Calculated properties

Calculations on a neutral rhodium vacancy defect (VRh) (site 2 of 3) in tetragonal La₂HfRh₄Ge₃ (P-4m2) (30-atom supercell, elemental reference states) with GGA-PBEsol yield an E_form of 2.19 eV.
With r2SCAN+rVV10, we obtain for a neutral Sr vacancy in Sr2Au3AgGa4 (P-4m2) (30-atom cell, from the pure elements) an E_form of 3.66 eV.
Calculations on a neutral titanium vacancy defect (VTi) (site 2 of 2) in rhombohedral Ti₃CrC₄ (R-3m) (32-atom supercell, elemental reference states) with PET-OMat-S (machine-learned potential) yield an E_form of 8.07 eV.
Calculations on a neutral copper vacancy defect (VCu) (next to 6 Cu and 6 Pt) in orthorhombic Pt₇Cu₅ (Pmm2) (36-site supercell, μ_Cu at the Cu-rich limit) with r2SCAN+SOC (remark: doubtful: it includes the strain energy of another functional's geometry) yield an E_form of 1.11 eV.
Calculations on a neutral bromine vacancy defect (VBr) (site 3 of 4) in orthorhombic TcBr₃ (Pmmn) (32-site supercell, μ_Br at the Br-rich limit) with HSE (remark: doubtful: it includes the strain energy of another functional's geometry) yield an E_form of 2.35 eV.
With GGA-PBEsol, we obtain for a neutral H interstitial in Ti3NTe (Cmcm) (30-atom cell, from the pure elements) an E_form of -0.42 eV.
Calculations on a neutral gallium antisite on the platinum site (GaPt) (next to 4 Hf and 8 Pt) in tetragonal HfPt₆Ga (P4/mmm) (32-atom supercell, elemental reference states) with GGA-PBEsol yield an E_form of 0.22 eV.
With r²SCAN, we obtain for a neutral zirconium vacancy defect (VZr) (site 3 of 3) in rhombohedral Hf₂Zr₅C₇ (R-3m) (42-atom supercell, elemental reference states) an E_form of 9.80 eV.
Calculations on a neutral nickel vacancy defect (VNi) (12-fold site) in tetragonal Ni₅InP (P4/mmm) (28-atom supercell, elemental reference states) with r2SCAN+rVV10 yield an E_form of 0.62 eV.
Calculations on a neutral Co vacancy (next to 8 Co, 2 Ta and 2 Ti) in Ti2TaNbCo12 (P4/mmm) (32-atom cell, from the pure elements) with GGA-PBEsol (remark: doubtful: the cells may be in different spin or electronic states, so their differences needn't come from the stated change) yield an E_form of 2.29 eV.
With r²SCAN, we obtain for a neutral gold antisite on the silver site (AuAg) (10-fold site) in orthorhombic Au₈Ag₃Ga₂ (Cmmm) (26-atom supercell, elemental reference states) an E_form of 0.11 eV.
Calculations on a neutral indium vacancy defect (VIn) (site 1 of 5) in tetragonal In₁₂GaSn₃ (P4/mmm) (32-atom supercell, elemental reference states) with r2SCAN+SOC (remark: doubtful: it includes the strain energy of another functional's geometry) yield an E_form of 0.08 eV.
With HSE, we obtain for a neutral native sulfur interstitial (Sᵢ) in monoclinic WTiSn₂S₈ (C2/m) (24-atom supercell, elemental reference states) (remark: doubtful: it includes the strain energy of another functional's geometry) an E_form of 2.96 eV.
With vdW-DF2, we obtain for a neutral aluminum vacancy defect (VAl) in cubic La₅Ru₃Al₂ (I2₁3) (40-atom supercell, elemental reference states) (remark: doubtful: it includes the strain energy of another functional's geometry) an E_form of 1.59 eV.
With GGA-PBEsol, we obtain for a neutral H interstitial in Zn8SeTe7 (P3m1) (48-atom cell, from the pure elements) an E_form of 1.80 eV.
Calculations on a neutral Fe-on-Cu antisite in Sr3Cu2Fe2As4 (P-3m1) (33-atom cell, from the pure elements) with BEEF-vdW (remark: doubtful: it includes the strain energy of another functional's geometry) yield an E_form of 1.15 eV.
Calculations on a neutral O vacancy (site 4 of 5) in Li2UMo2O10 (P-1) (30-atom cell, from the pure elements) with MS2 (remark: doubtful: it includes the strain energy of another functional's geometry) yield an E_form of 4.83 eV.
With WC, we obtain for a neutral native zirconium interstitial (Zrᵢ) in triclinic HfZrTiPd₄As₄ (P1) (33-atom supercell, elemental reference states) (remark: doubtful: it includes the strain energy of another functional's geometry) an E_form of -1.92 eV.
Calculations on a neutral Zr vacancy (site 3 of 3) in HfZr5N6 (P-6m2) (48-atom cell, from the pure elements) with HSE (remark: doubtful: it includes the strain energy of another functional's geometry) yield an E_form of 4.62 eV.
With SOGGA, we obtain for neutral hydrogen in an interstitial position (Hᵢ) in tetragonal Zr₄RhCo (I422) (24-atom supercell, elemental reference states) (remark: doubtful: it includes the strain energy of another functional's geometry) an E_form of -0.92 eV.
With BEEF-vdW, we obtain for a neutral Mg-on-Au antisite (4-fold site) in Sr2MgAu3Al4 (P-4m2) (30-atom cell, from the pure elements) (remark: doubtful: it includes the strain energy of another functional's geometry) an E_form of 1.22 eV.
With MACE-MPA-0 (machine-learned potential), we obtain for a neutral titanium antisite on the palladium site (TiPd) in cubic TiPdNi₄ (F-43m) (24-atom supercell, elemental reference states) an E_form of -0.73 eV.
Calculations on neutral carbon in an interstitial position (Cᵢ) in tetragonal CaLa₄Te₅ (I4/m) (30-atom supercell, elemental reference states) with PET-OMat-S (machine-learned potential) yield an E_form of 1.37 eV.
Calculations on a neutral iodine antisite on the ruthenium site (IRu) in hexagonal RuI₃ (P6₃/mcm) (24-site supercell, μ_I at the I-rich limit) with GAM (remark: doubtful: it includes the strain energy of another functional's geometry) yield an E_form of 1.66 eV.